{"compound": "Hf8Si", "space_group": "I4/mmm", "system": "Ti incorporated on the Hf sublattice (next to 10 Hf and 2 Si), 1/24 substitution", "method": "r2SCAN", "cell length a [Å]": 9.352, "lattice parameter c [Å]": 4.266, "mean distance between the dopant and its 12 nearest neighbours [Å]": 3.054, "volumetric strain based on volume per atom [%]": -0.835}
{"compound": "wurtzstannite SnZnCu2S4", "system": "Pb incorporated on the Sn sublattice, 1/4 substitution", "method": "PBEsol", "computed maximum gap around the Fermi energy [eV]": 0.685, "computed gap between the highest occupied and lowest unoccupied levels [eV]": 0.000}
{"compound": "ZnBeGe2As4", "space_group": "I-42m", "system": "(100)-oriented surface, 5.5-Å-thick slab", "method": "HISS", "remark": "doubtful: it includes the strain energy of another functional's geometry", "E_surf [J/m²]": 1.07}
{"compound": "ScMg4Se5", "space_group": "I4/mmm", "system": "(100)-oriented surface, 3.8-Å-thick slab", "method": "PBEsol", "work function [eV]": 3.33}